Calculated properties

1. Cd3Hg3Se2Te4 (Cm): r2SCAN+rVV10 (remark: doubtful: the gap is so narrow that the bands may be inverted) electron effective mass 0.03 m_e